Computed values

With RPBE, we obtain for Ti at the Σ7 symmetric tilt GB with (321) boundary plane and [-111] rotation axis in fcc Ir (one solute per 0.83 nm² of boundary area) (remark: the same calculation in r2SCAN missed its lab check) a segregation energy from a substitutional site in bulk Ir (negative if bound) (most stable site) of -0.04 eV.